O interstitial near the amorphous Hf₀.₅Zr₀.₅O₂/amorphous SiO₂ interface, site in a-Hf₀.₅Zr₀.₅O₂ at 5.8 Å from interface no. 2, bound to 2 O in the +2 state and to 1 Hf plus 2 Zr in the -2 state
functional: TASK
remark: one site in one model; a metastable level in HSE06; the glass itself may hold the carrier; its depth differs with its charge; the same calculation in HSE06 missed its lab check
+2/+1 CTL referenced to the VBM of amorphous Hf₀.₅Zr₀.₅O₂: 0.32 eV
+1/0 CTL referenced to the VBM of amorphous Hf₀.₅Zr₀.₅O₂: 0.81 eV